Simulation summary

Pt₂ZnGa₂ intermetallic (P-3m1, no. 164), Ag substitutional on Pt, 8.33% Ag substitution by PBEsol => density of states within about 0.4 eV of the Fermi level 0.294 states/eV per atom
Zr4SnSe5Te5 (P3m1), Bi substituting for Te (site 5 of 5), 1 in 15 by HSEsol => density of states within about 0.4 eV of the Fermi level 0.185 states/eV per atom